Calculated properties

Calculations on willemite-II Si3N4 with DFT-r2SCAN yield an energy relative to the P63/m phase of 99.66 meV atom⁻¹.
Calculations on cubic Ge3N4 in #220 with PET-OMat-S (machine-learned potential) yield an energy relative to the P63/m phase of 58.88 meV atom⁻¹.
With PET-MAD-S 1.6 (machine-learned potential), we obtain for cubic Sn3As4 in #220 an energy relative to the P63/m phase of -43.52 meV atom⁻¹.